Simulation summary

RbGaH2 (Pnma)
functional: r2SCAN
bulk over shear modulus: 1.52
longitudinal sound speed: 3.21 km/s
transverse sound speed: 1.90 km/s
mean sound speed: 2.10 km/s
Debye temperature: 232 K
minimum lattice thermal conductivity: 0.53 W/(m K)